Simulation summary

| Crystal | Space group | System | Theory | Remark | Result |
|---|---|---|---|---|---|
| normal Si-O bond close to the Si(001)/Si₄O₅N₂ interface | - | 1.3 Å into the Si from interface 2, total charge 0, reaction: Si-O + H2 → Si-H + H-O | RPBE | one path at one site in one model; not checked against measurements | forward reaction barrier 1.08 eV; back-reaction barrier, Eb,rev 0.99 eV; reaction energy, ΔE 0.08 eV |
| amorphous In-Zn oxide (In:Zn = 1:2) | - | In atom (with a share of the trapped electrons; neighbours O at 2.16, 2.21, 2.24 and 2.25 Å; nearest metal Zn at 2.88 Å; 3.12 Å from the defect) at interstitial H (charge -1; as a hydroxyl; nearest metals Zn at 2.4 Å, Zn at 2.4 Å, In at 2.6 Å, In at 2.7 Å and Zn at 2.7 Å) | r2SCAN | such values missed their lab check, which had only other elements; a learned potential made the glass; it may ionize in a larger cell; metals trap two of the electrons, and in HSE06 such forms are almost never as stable as charge +1; includes a lasting rearrangement of the glass; the sign means little, as η is near 1 | C_Q (e²qQ/h) of ¹¹⁵In 246 MHz; EFG asymmetry parameter η 0.88 |
| gas-phase abstraction Ni(Me-amd)2 + OH → Ni(CH3NC(CH3)NCH2)(Me-amd) + H2O | - | Me-amd: N,N'-dimethylacetamidinate | ωB97X-D3(BJ) | - | length of the first reactant's carbon–hydrogen bond undergoing reaction 1.11 angstrom; MBO of the reacting C–H bond in reactant 1 0.95; Ni partial charge in the first reactant (Hirshfeld scheme) 0.18 e; q(C) at the reaction center of reactant 1 (Hirshfeld) -0.07 e |
| the reaction Ta((CH3)3CN)(HN(CH3)2)(N(CH3)2)N* → Ta((CH3)3CN)(N(CH3)2)N* + HN(CH3)2* on N-terminated ε-TaN(10-11) | - | - | harmonic transition-state theory on r2SCAN+rVV10//rev-vdW-DF2 | the same calculation in rev-vdW-DF2 missed its lab check on barriers | log10 of the forward rate constant in s⁻¹ at 200 °C 5.6; log10 of the forward rate constant in s⁻¹ at 300 °C 7.3; log10 of the forward rate constant in s⁻¹ at 400 °C 8.6; log10 of the reverse rate coefficient in s⁻¹ per surface site at 300 °C, for unit coverages of the reacting species -2.0 |
| bare Ni(111) | - | ordered monolayer of the phosphonic acid C18H39O3P (R-PO(OH)2 → RPO3H* + ½ H2, R = octadecyl), 3.21 molecules per nm², 1 per cell | optB88-vdW on rev-vdW-DF2 geometries | not checked against measurements; noisy by about 0.05 eV | WF of the uncoated surface 5.39 eV |
| amorphous In-Ga-Zn oxide (In:Ga:Zn = 1:2:1) | - | Ga atom (bonded to 4 O at 1.81 to 1.95 Å), defect-free, quenched sample 5 | HSE06 on r2SCAN geometries | such values missed their lab check; a learned potential made the glass | ⁷¹Ga quadrupolar coupling constant C_Q 24.0 MHz |
| polar o-phase of Hf₀.₅Zr₀.₅O₂ (Pca2₁) | - | film constrained in plane to the (101) net of the polar phase, biaxially strained by -2%, own lowest-energy orientation, alloy modeled by one Hf₁₆Zr₁₆O₆₄ SQS | LDA | not checked against measurements | calculated Eg 4.08 eV |
| cubic scandium(III) oxide | Ia3̄, no. 206 | substitutional vanadium impurity at the scandium site, Wyckoff position 24d, coordinated by 6 O at an average distance of 2.12 Å | r2SCAN with HSE06 band edges | such peaks were too low in GaN; this method missed its lab check on levels | PL band maximum ħω_max for radiative capture of a CBM electron in charge state +1 1.88 eV |